| Compound | System | Functional | Remark | Result |
|---|---|---|---|---|
| gas-phase e⁻ + MoO2Cl2(tetrahydrofuran) → MoOCl2(tetrahydrofuran)⁺ + O + 2 e⁻ | thf: tetrahydrofuran | B2GP-PLYP-D3(BJ)//ωB97X-D3(BJ) | not checked against measurements | 0 K thermochemical threshold energy 12.95 eV |
| amorphous In-Ga-Zn-O (In:Ga:Zn = 2:1:3) | In atom (bonded to 6 O; 3.65 Å from the defect) at an O vacancy holding one H (charge +1; as H on metal; the missing O was bonded to 2 In and 1 Ga; nearest metals In at 2.1 Å, In at 2.3 Å, Ga at 2.7 Å, Zn at 3.0 Å and Ga at 3.2 Å) | DFT (r2SCAN) | such values missed their lab check, which had only other elements; a learned potential made the glass; includes a lasting rearrangement of the glass | C_Q (e²qQ/h) of ¹¹⁵In 149 MHz; electric field gradient asymmetry parameter 0.66 |
| amorphous InGaO_x (In/Ga = 3/1) | O atom (bonded to 3 In; 3.82 Å from the defect) at interstitial H (charge -1; as H on metal; nearest metals In at 1.8 Å, In at 1.9 Å, In at 3.0 Å, In at 3.1 Å and In at 3.1 Å) | LAK on r2SCAN geometries | such values missed their lab check; a learned potential made the glass; usually not the lowest form at this charge | ¹⁷O quadrupolar coupling constant C_Q 4.11 MHz |
| the second intermediate in the aqueous cleavage of the Si-N bond of Si(OSiH3)2(NH2)-NHSiH3 (a cluster model of silicon oxynitride) by HF with HCl | 3 further explicit waters, etchant at 1 mol/L, its parts already together, associative path; at this point: adduct | B3LYP-D4/C-PCM | - | interatomic distance r(Si-N) for the bond to the departing group 1.843 Å; length of the new Si-F bond 1.717 Å; new bond–leaving group bond angle 88 ° |
| Σ5 (110)/(7-10)[001] asymmetric tilt grain boundary in bcc Fe | - | DFT (r2SCAN) | this method missed its lab check; r2SCAN probably overstates its magnetism | GBE (grain boundary energy) 1.471 J/m2; excess volume per unit area 0.32 Å |
| reaction Ta((CH3)3CN)(N(CH3)2)2(NH2)* → Ta((CH3)3CN)(N(CH3)2)(NH2)* + N(CH3)2* on N-terminated ε-TaN(10-11) | - | rev-vdW-DF2 | - | stretched Ta-N bond length in the TS geometry (bond breaking) 3.76 Å; modulus of the imaginary harmonic frequency of the transition structure on a rigid slab 65 cm⁻¹; net QTAIM charge on the adsorbate in the transition state -0.76 e; zero-point energy correction to the forward activation energy -0.09 eV |
| gaseous IrCp(thf) | name: (cyclopentadienyl)(tetrahydrofuran)iridium | binary-encounter-Bethe (BEB) theory on Hartree-Fock orbitals with an ωB97M-V threshold | not checked against measurements; a ground state's spin is unsure | Maxwellian electron-impact ionization rate coefficient at T_e = 2 eV 2.9e-15 m³/s; Maxwellian electron-impact ionization rate coefficient at T_e = 3 eV 1.3e-14 m³/s |
| reaction Rh(acac)(cod)* + O* → Rh(cod)* + CH3C(O)2CHC(CH3)O* on Rh(211) precovered with 7.9 O per nm² | 1.78 nm² cell, acac: acetylacetonate, cod: 1,5-cyclooctadiene | optB88-vdW//rev-vdW-DF2 | the same calculation in rev-vdW-DF2 missed its lab check on clean surfaces' barriers; the surface itself rearranges; the layer rearranges into a higher form than its reference, and a lower one may exist; only an estimate, as no saddle converged | E_a relative to separately adsorbed reactants 1.81 eV |
| Ga2O3 in the amorphous state | O atom (bonded to 4 Ga; 2.93 Å from the defect) at interstitial H (charge -1; as a hydroxyl; nearest metals Ga at 2.4 Å, Ga at 2.6 Å, Ga at 2.8 Å, Ga at 2.8 Å and Ga at 2.9 Å) | LAK on r2SCAN geometries | such values missed their lab check; a learned potential made the glass; metals trap two of the electrons; the sign means little, as η is near 1 | ¹⁷O quadrupolar coupling constant C_Q 1.93 MHz |
| interstitial Li near the interface of HfO2/SiO2 on Si(001) (model 2) | 2.3 Å into the amorphous SiO2 from interface 3, the second interface of SiO2 with HfO2, bonded to 2 O at charge +1 | hybrid DFT (HSE06) | one site in one model; shallow levels aren't counted | stable defect charge state q from VBM to CBM of Si 1 e |
| amorphous In-Ga-Zn oxide (In:Ga:Zn = 5:1:3) | H atom (neighbours Zn at 1.70 Å (which has 3 O), In at 1.89 Å (5 O); nearest O at 2.48 and 2.53 Å) at interstitial H (charge -1; as H on metal; nearest metals Zn at 1.7 Å, In at 1.9 Å, Zn at 2.5 Å, Ga at 2.9 Å and In at 3.2 Å) | HSE06 on r2SCAN geometries | such values missed their lab check, which had only other elements; a learned potential made the glass; usually not the lowest form at this charge | ²H C_Q 0.043 MHz; electric field gradient asymmetry parameter 0.63 |
| Si(110) surface with each topmost Si atom bonded to one H atom | etch step (*Si)(*SiH)2SiI + HI(g) → (*Si)(*SiH)SiI2 + *SiH2 (HI breaking the Si-Si chain bond), periodic slab with a lateral area of 1.25 nm² | HSE06-D3(BJ)//r2SCAN+rVV10 with a ωB97M-V cluster correction | r2SCAN+rVV10 missed its lab check on barriers; no saddle was found | energy barrier from the adsorbed reactants to the transition state 1.96 eV |